Simulation summary

- gaseous LaF2, name: lanthanum difluoride: binary-encounter-Bethe (BEB) theory on Hartree-Fock orbitals with an ωB97M-V threshold (remark: not checked against measurements; Hartree-Fock's electronic state may differ from DFT's) total electron-impact ionization cross section at the peak 7.23 Å², electron energy E_max at peak ionization cross section 78 eV
- In-Ga-Zn oxide (amorphous, 2:3:1 metal atomic ratio), O atom (bonded to 1 In and 2 Ga; to 3 Ga without the defect; 3.26 Å from the defect) at interstitial H (charge -1; as a hydroxyl; nearest metals Zn at 2.5 Å, Ga at 2.5 Å, Ga at 2.6 Å, Ga at 2.8 Å and Ga at 3.2 Å): r²SCAN (remark: not checked against measurements; a learned potential made the glass; metals trap two of the electrons, and in HSE06 such forms are almost never as stable as charge +1; without the cell's charged background, about 0.2 eV higher per unit of positive charge; with the core hole its sign may differ) initial-state oxygen 1s core-electron binding energy minus its mean value in the film without defects -0.41 eV, initial-state chemical shift of the O 1s XPS binding energy from the same atom's defect-free value -0.62 eV
- [SnCl3]⁻ in aqueous solution, trigonal pyramidal, singlet: ωB97M-V/SMD//B3LYP-D4 with no outer waters HOMO level -8.656 eV, orbital energy of the possibly diffuse LUMO 0.769 eV, implicit-solvent free energy of solvation -199.1 kJ/mol, dipole moment (origin at the center of mass) 6.88 D
- first intermediate in the aqueous cleavage of the Si-C bond of Si(OH)3-C≡CH (a cluster model of a low-k film, as made or after a plasma) by HF2⁻, 3 further explicit waters, etchant at 1 mol/L, associative path; at this point: adduct: B3LYP-D4/C-PCM Si–C(leaving group) distance 1.857 Å, Si–F distance to the incoming group 1.749 Å, ∠(new ligand–central atom–leaving group) 89 °
- intermetallic LuCuSn in #186, r2SCAN structure: LAK ⟨vF⟩ 6.54 ×10⁵ m/s
- a rearranged form of bare β-Si3N4(0001), after replacing 2.7 N per nm² by 3 F each, 1.50 nm² cell: rev-vdW-DF2//r2SCAN+rVV10 (remark: a rebuilt layer, which a real surface needn't reach; this coverage is unstable against its neighbours, or a lower structure was missed) ΔE_vac vs. the unmodified surface (referenced to the potential deep in the slab) 0.80 eV
- SiOCN (amorphous, 11 at% H, model formula Si40O40N18C10H14), reaction Si-N + NH3 → Si-NH2 + H-N of one molecule with one Si-N bond, mean over 3 typical bonds: r2SCAN on r2SCAN+rVV10 geometries (remark: the same calculation in r2SCAN+rVV10 missed its lab check on reaction energies; the glass is a bond-switching model; at some sites the attacked bond doesn't fully break) energy change on reaction, starting from the free gas and the gas-free glass (negative when favoured) 1.71 eV
- gas-phase reaction SiH(CH3)3 + HI → SiI(CH3)3 + H2: transition-state theory with Eckart tunneling on CCSD(T)//ωB97X-D3(BJ) (remark: the same calculation in ωB97M-V missed its lab check on rates; its basis overbinds saddles with such heavy atoms, so the barrier is probably too low) log10 of the high-pressure-limit rate constant (cm³ molecule⁻¹ s⁻¹) at 100 °C -31.4, log10 of the high-pressure-limit rate constant (cm³ molecule⁻¹ s⁻¹) at 200 °C -27.4, log10 of the high-pressure-limit rate constant (cm³ molecule⁻¹ s⁻¹) at 300 °C -24.9, log10 of the high-pressure-limit rate constant (cm³ molecule⁻¹ s⁻¹) at 400 °C -23.0
- ABC-type thermal ALD of RuSi (A = RuF5, B = SiHCl3, C = H2) on the Ru/Si termination of CsCl-type RuSi(110), doses: 10 Pa for 2 s then 100 Pa for 10 s then 100 Pa for 10 s, with 5 s purges: a mean-field microkinetic model on r2SCAN+rVV10//rev-vdW-DF2 (worse than guessing on published processes) (remark: this model missed its lab check; some by-products' volatility is assumed; saturation is unsure, as dense layers rebuild the surface; the window has gaps; a dose's limit may be the assumed depth at some temperatures) highest temperature of the ALD window, scanned from 50 to 400 °C 400 °C
- gas-phase reaction SiH3(OSiH3) → SiH3 + OSiH3: r2SCAN-D4//PBE0-D3(BJ) (remark: not checked against measurements) bond dissociation enthalpy (BDE) at 298 K 499.2 kJ/mol
- loss of one Br atom from adsorbed AlBr3 to the W(110) surface, leaving AlBr2* and Br*: harmonic transition-state theory on rev-vdW-DF2 (remark: this method missed its lab check on barriers) log10 γ at 300 °C, γ = reaction probability per gas-surface collision 0.0
- clean Ge(001)-2×1, strained by +1.5% in its plane, reaction Si2H6(g) → SiH3* + SiH3* (dissociative adsorption; the two halves go to facing atoms of two dimer rows) at whichever two nearby dimer atoms give the lowest path (bare Ge and bare Ge), 2.64 nm² cell: transition-state theory on rev-vdW-DF2//r2SCAN+rVV10 (remark: r2SCAN+rVV10 missed its lab check on barriers; a lower path may exist) log10 of the number of barrier crossings per second per free site from the gas at 1 Torr, 300 °C -3.9, log10 of the number of barrier crossings per second per free site from the gas at 1 Torr, 400 °C -3.1, log10 of the number of barrier crossings per second per free site from the gas at 1 Torr, 500 °C -2.6, common logarithm of the rate constant in s⁻¹ for the adsorbed reactant to cross the barrier at 300 °C 3.6, common logarithm of the rate constant in s⁻¹ for the adsorbed reactant to cross the barrier at 400 °C 4.8, common logarithm of the rate constant in s⁻¹ for the adsorbed reactant to cross the barrier at 500 °C 5.7
- Si0.5Ge0.5(100)-2×1 with one H saturating the dangling bond of each dimer atom, etch step (*Ge)(*GeH)(*Si)SiH + HCl(g) → (*GeH)(*Si)SiHCl + *GeH (HCl breaking the Si-Ge back bond), at the Si that starts bonded to H at 1.49, Si at 2.36, Ge at 2.40 and Ge at 2.45 Å, whose 2.40 Å bond breaks, 1.22 nm² cell: rev-vdW-DF2//r2SCAN+rVV10 (remark: not checked against measurements; one random arrangement of the alloy) adsorption energy ΔE_ads of the unreacted species (more negative = more strongly bound) -0.20 eV, energy of the product state with respect to the non-interacting reactants -0.04 eV
- amorphous In-Ga oxide (In:Ga = 1:5), O atom (bonded to 3 Ga at 1.82 to 1.92 Å), defect-free, quenched sample 1: r²SCAN (remark: such values missed their lab check; a learned potential made the glass) nuclear quadrupole coupling constant C_Q of ¹⁷O 5.55 MHz, quadrupole asymmetry parameter η 0.22
- yttrium iridium silicide YIr2Si2 in #139, r2SCAN structure: r2SCAN+SOC ⟨vF⟩ 6.65 ×10⁵ m/s
- gas-phase reaction GeMe3(NHMe) → GeHMe3 + HN=CH2: CCSD(T)//PBE0-D3(BJ) (remark: not checked against measurements) enthalpy change of the reaction at 298 K 113.9 kJ/mol